According to r²SCAN, vacancy-assisted osmium migration in Zr (#194) (occupying the Zr lattice site, associated with a missing Zr atom) has a magnetic moment of Os (at the transition state) of 0 μB, a relaxation volume (at the transition state) of -18.7 Å³ and a shortest Os-Zr distance (at the transition state) of 2.55 Å.